Simulation summary

When rocksalt-structured GaN with 8.33% of its cation sites taken by Li and 16.7% by Ti (σ = 0, single SQS configuration, Ga<sub>36</sub>Ti<sub>8</sub>Li<sub>4</sub>N<sub>48</sub>) is calculated with r2SCAN+rVV10, the effective coordination number of N is 5.8 and the mean bond length of N is 2.099 Å.

We ran RPBE//rev-vdW-DF2 on the reaction Mo(NH3)(CO)4* → Mo(CO)4* + NH3* on Mo/N-terminated β-Mo2N(001) (remark: this method puts whole depositions too far uphill; a bond is so stretched that an adsorbate may be little more than its pieces; a ligand is bound by another atom than usual; the program warned about an electronic state) and found that its reaction energy (each species adsorbed separately) is 0.36 eV.